{"compound": "monoclinic NbRu₃O₈", "space_group": "C2/m", "system": "at 5 GPa", "method": "PET-MAD-S 1.6 (machine-learned potential)", "volume per atom [Å³/atom]": 11}
{"compound": "TlGaO2", "space_group": "Ima2", "method": "MACE-MPA-0 (machine-learned potential)", "ΔEf [eV per atom]": -1.5}
{"compound": "tetragonal Ti₂MnIr₂CoAl₂", "space_group": "P4̄m2", "method": "DFT-PBEsol", "compression modulus [GPa]": 223}
{"compound": "GdCu2", "space_group": "Imma", "system": "-1.5% biaxial strain in the (001) plane", "method": "hybrid DFT (HSE06)", "magnetic moment per atom [μB per atom]": 2.5}
{"compound": "rhombohedral CB₄Cl₆O", "space_group": "R3m", "system": "at 0.5 GPa", "method": "evGW0@PBEsol", "calculated smallest direct gap [eV]": 7.181}
{"compound": "monoclinic TaIr₅", "space_group": "C2/m", "system": "on the lattice of TaPt5", "method": "DFT-PBEsol", "Debye temperature from elastic constants [K]": 384.7}
{"compound": "Ge2SnSi3C6", "space_group": "P1", "method": "SevenNet-l3i5 (machine-learned potential)", "ΔEf [eV per atom]": 0.5}
{"compound": "rhombohedral Zn₃S₂Se", "space_group": "R3m", "method": "r2SCAN+SOC", "ΔEf [eV per atom]": -0.9}
{"compound": "ZrSnS2Te2", "space_group": "P-3m1", "method": "rev-vdW-DF2", "power reflection coefficient at 589 nm [%]": 28.75, "index of refraction at 589 nm": 2.821, "optical constant k at λ = 589 nm": 1.113, "index of refraction at 193 nm": 1.737, "optical constant k at λ = 193 nm": 2.165}
{"compound": "1T-titanium diselenide", "space_group": "P3̄m1", "system": "+1.5% uniaxial strain along [1-100]", "method": "rev-vdW-DF2", "power reflection coefficient at 589 nm [%]": 30.36, "index of refraction at 589 nm": 2.362, "optical constant k at λ = 589 nm": 1.505, "index of refraction at 193 nm": 0.901, "optical constant k at λ = 193 nm": 1.386, "measured": "unstrained TiSe2 (P-3m1): refractive index 5.92"}
{"compound": "Sb2Ga3As5", "space_group": "Imm2", "method": "evGW0@r2SCAN", "remark": "doubtful: differences from other cells or methods may come from unequal k-meshes, smearings or other settings", "calculated smallest direct gap [eV]": 1.669}
{"compound": "Sc4Sb2GeP", "space_group": "P-3m1", "method": "MACE-MPA-0 (machine-learned potential)", "arithmetic mean of the Voigt and Reuss shear moduli [GPa]": 30.53, "aggregate Young's modulus Y (VRH) [GPa]": 79.86, "stiffness matrix element C11 [GPa]": 90.56, "stiffness matrix element C12 [GPa]": 47.51, "stiffness matrix element C13 [GPa]": 63.06, "stiffness matrix element C33 [GPa]": 104.2}
{"compound": "Ca2Pd2InSn3", "space_group": "Cm", "method": "DFT (LDA)", "remark": "doubtful: it includes the strain energy of another functional's geometry", "ΔEf [eV per atom]": -0.7}
{"compound": "tetragonal Gd₂Li₂In", "space_group": "P4/mbm", "method": "MACE-MPA-0 (machine-learned potential)", "ΔEf [eV per atom]": -0.1}
{"compound": "orthorhombic IrFeZn₆", "space_group": "Pmm2", "method": "DFT-PBEsol", "remark": "not the ground state", "magnetic moment per atom [μB per atom]": 0.2}
{"compound": "monoclinic Hf₂WAl₂Ga", "space_group": "C2/m", "system": "+4.5% shear strain between [001] and [010]", "method": "HISS+SOC", "calculated bandgap [eV]": 0.0}
{"compound": "L12 PtNi₃", "space_group": "Pm3̄m", "system": "+1.2% shear strain between [110] and [001]", "method": "PBEsol+DMFT", "calculated bandgap [eV]": 0.0}
{"compound": "C6H8As2O4", "space_group": "P21/c", "method": "r2SCAN+D4", "electronic DOS in a window of about ±0.4 eV centered on the Fermi energy [states/eV per atom]": 0.035}
{"compound": "ReMo3S7Se", "space_group": "P3m1", "method": "rVV10", "min. optical phonon freq. at Γ (imag. as negative) [cm⁻¹]": 19.23}
{"compound": "rhombohedral K₂TaBiSe₆", "space_group": "R3", "method": "DFT-PBEsol", "remark": "doubtful: the cells may differ in a second way, such as a distortion that only some of them made, so their differences needn't come from the stated change", "volumetric mass density [g/cm3]": 5.441, "nearest-neighbor distance averaged over all atoms [angstrom]": 2.723, "lattice parameter a [angstrom]": 7.442, "unit cell dimension c [angstrom]": 17.98, "⟨d⟩ from the K site to its 6 NNs [angstrom]": 3.398}
{"compound": "rhombohedral Ba₂IrAu", "space_group": "R3m", "method": "hybrid DFT (HSE06)", "remark": "doubtful: the average over energy may be far from the value at the Fermi level itself, and can even change the other way", "electronic DOS in a window of about ±0.2 eV centered on the Fermi energy [states/eV per atom]": 0.510}
{"compound": "PbZrSe3", "space_group": "Amm2", "method": "DFT (r2SCAN)", "ΔEf [eV per atom]": -1.0}
{"compound": "tetragonal Ba₅Sr₃Ca₂Zn₂", "space_group": "I4mm", "system": "I4mm order with 53% unlike pairs", "method": "MS-B86bl", "calculated bandgap [eV]": 0.0}
{"compound": "monoclinic TiZrCoSi₂", "space_group": "C2/m", "method": "PET-OMat-S (machine-learned potential)", "ΔEf [eV per atom]": -0.8}
{"compound": "6H-zinc sulfide", "space_group": "P6₃mc", "system": "+2% biaxial strain in the (10-10) plane", "method": "mBEEF", "calculated smallest direct gap [eV]": 2.725, "measured": "unstrained ZnS (6H, P63mc): band gap 3.84 eV"}
{"compound": "triclinic C₁₀H₆F₂N₄", "space_group": "P1̄", "method": "optB88-vdW", "calculated smallest direct gap [eV]": 1.746}
{"compound": "monoclinic Nb₄Co₃Ni₃Cu₂", "space_group": "Pm", "system": "+0.8% biaxial strain in the (001) plane", "method": "hybrid DFT (HSE06)", "volume per atom [Å³/atom]": 13}
{"compound": "rhombohedral KTlC₂O₆", "space_group": "R3̄", "method": "DFT-PBEsol", "remark": "doubtful", "hole conductivity effective mass (directional harmonic mean) [m_e]": 3.295}
{"compound": "monoclinic LiAgSiSSe₂", "space_group": "P2₁", "method": "r2SCAN+D3(BJ)", "remark": "doubtful: it includes the strain energy of another functional's geometry", "ΔEf [eV per atom]": -0.7}
{"compound": "monoclinic Ag₃Cd₂SbO₆", "space_group": "C2/m", "method": "MACE-MPA-0 (machine-learned potential)", "volume per atom [Å³/atom]": 16}
{"compound": "hexagonal Hf₄GaGeC₂", "space_group": "P6̄m2", "method": "DFT (LDA)", "calculated bandgap [eV]": 0.0}
{"compound": "tetragonal NbW₃Co₈", "space_group": "P4̄m2", "method": "optB86b-vdW", "magnetic moment per atom [μB per atom]": 0.2}